Computed values

| compound | space group | method | result |
|---|---|---|---|
| C2H4N5NaO6 | No. 15 | r2SCAN + spin-orbit coupling | valence-band spin-splitting energy 0.00 meV; valence-band spin-splitting constant 0.00 eV Å; conduction-electron spin splitting 0.00 meV; conduction-band spin-splitting coefficient α 0.00 eV Å |
| Rb3NaTl2Cl6 | C2/m | r2SCAN + spin-orbit coupling | valence-band spin-splitting energy 0.00 meV; valence-band spin-splitting constant 0.00 eV Å; conduction-electron spin splitting 0.00 meV; conduction-band spin-splitting coefficient α 0.00 eV Å |
| LiGa(SeO4)2 | C2/m | r2SCAN + spin-orbit coupling | valence-band spin-splitting energy 0.00 meV; valence-band spin-splitting constant 0.00 eV Å; conduction-electron spin splitting 0.00 meV; conduction-band spin-splitting coefficient α 0.00 eV Å |
| Tl2(SH)Br | No. 11 | r2SCAN + spin-orbit coupling | valence-band spin-splitting energy 0.00 meV; valence-band spin-splitting constant 0.00 eV Å; conduction-electron spin splitting 0.00 meV; conduction-band spin-splitting coefficient α 0.00 eV Å |
| C8H9NO5S | No. 2 | r2SCAN + spin-orbit coupling | valence-band spin-splitting energy 0.00 meV; valence-band spin-splitting constant 0.00 eV Å; conduction-electron spin splitting 0.00 meV; conduction-band spin-splitting coefficient α 0.00 eV Å |
| double perovskite Cs2BiCuCl6 | Fm-3m | r2SCAN + spin-orbit coupling | valence-band spin-splitting energy 0.00 meV; valence-band spin-splitting constant 0.00 eV Å; conduction-electron spin splitting 0.00 meV; conduction-band spin-splitting coefficient α 0.00 eV Å |
| FrSb2 | No. 12 | r2SCAN + spin-orbit coupling | valence-band spin-splitting energy 0.00 meV; valence-band spin-splitting constant 0.00 eV Å; conduction-electron spin splitting 0.00 meV; conduction-band spin-splitting coefficient α 0.00 eV Å |
| K3In2As3 | No. 64 | r2SCAN + spin-orbit coupling | valence-band spin-splitting energy 0.00 meV; valence-band spin-splitting constant 0.00 eV Å; conduction-electron spin splitting 0.00 meV; conduction-band spin-splitting coefficient α 0.00 eV Å |
| C11H11ClN2O4 | No. 4 | r2SCAN + spin-orbit coupling | valence-band spin-splitting energy 0.00 meV; conduction-electron spin splitting 0.00 meV |
| Fr2SeI4 | No. 139 | r2SCAN + spin-orbit coupling | valence-band spin-splitting energy 0.00 meV; valence-band spin-splitting constant 0.00 eV Å; conduction-electron spin splitting 0.00 meV; conduction-band spin-splitting coefficient α 0.00 eV Å |
| NaGe(CO3)(PO4) | No. 11 | r2SCAN + spin-orbit coupling | valence-band spin-splitting energy 0.00 meV; valence-band spin-splitting constant 0.00 eV Å; conduction-electron spin splitting 0.00 meV; conduction-band spin-splitting coefficient α 0.00 eV Å |
| C7H10S2 | No. 43 | r2SCAN + spin-orbit coupling | valence-band spin-splitting energy 0.00 meV; conduction-electron spin splitting 2 meV |
| C30H36B2O4 | No. 2 | r2SCAN + spin-orbit coupling | valence-band spin-splitting energy 0.00 meV; valence-band spin-splitting constant 0.00 eV Å; conduction-electron spin splitting 0.00 meV; conduction-band spin-splitting coefficient α 0.00 eV Å |
| Ba2TiGe2O8 | P4bm | r2SCAN + spin-orbit coupling | valence-band spin-splitting energy 2 meV; conduction-electron spin splitting 0.00 meV |
| CH5O3P | P21/c | r2SCAN + spin-orbit coupling | valence-band spin-splitting energy 0.00 meV; valence-band spin-splitting constant 0.00 eV Å; conduction-electron spin splitting 0.00 meV; conduction-band spin-splitting coefficient α 0.00 eV Å |
| C10H23N2O2PS2 | No. 2 | r2SCAN + spin-orbit coupling | valence-band spin-splitting energy 0.00 meV; valence-band spin-splitting constant 0.00 eV Å; conduction-electron spin splitting 0.00 meV; conduction-band spin-splitting coefficient α 0.00 eV Å |
| Rb2Mg2InBr7 | No. 139 | r2SCAN + spin-orbit coupling | valence-band spin-splitting energy 0.00 meV; valence-band spin-splitting constant 0.00 eV Å; conduction-electron spin splitting 0.00 meV; conduction-band spin-splitting coefficient α 0.00 eV Å |
| half-Heusler NbCoGe | - | r2SCAN + spin-orbit coupling | valence-band spin-splitting energy 0.00 meV; valence-band spin-splitting constant 0.06 eV Å; conduction-electron spin splitting 0.00 meV |
| potassium hexafluorotitanate(IV) | No. 186 | r2SCAN + spin-orbit coupling | valence-band spin-splitting energy 6 meV; conduction-electron spin splitting 0.00 meV |
| C14H18O3 | No. 4 | r2SCAN + spin-orbit coupling | valence-band spin-splitting energy 0.00 meV; conduction-electron spin splitting 0.00 meV |
| claudetite (diarsenic trioxide) | - | r2SCAN + spin-orbit coupling | valence-band spin-splitting energy 0.00 meV; valence-band spin-splitting constant 0.00 eV Å; conduction-electron spin splitting 0.00 meV; conduction-band spin-splitting coefficient α 0.00 eV Å |
| K2InNpO6 | No. 225 | r2SCAN + spin-orbit coupling | valence-band spin-splitting energy 0.00 meV; valence-band spin-splitting constant 0.00 eV Å; conduction-electron spin splitting 0.00 meV; conduction-band spin-splitting coefficient α 0.00 eV Å |
| SrLaAgTe2S | No. 63 | r2SCAN + spin-orbit coupling | valence-band spin-splitting energy 0.00 meV; valence-band spin-splitting constant 0.00 eV Å; conduction-electron spin splitting 0.00 meV; conduction-band spin-splitting coefficient α 0.00 eV Å |
| CsCl4F | No. 12 | r2SCAN + spin-orbit coupling | valence-band spin-splitting energy 0.00 meV; valence-band spin-splitting constant 0.00 eV Å; conduction-electron spin splitting 0.00 meV; conduction-band spin-splitting coefficient α 0.00 eV Å |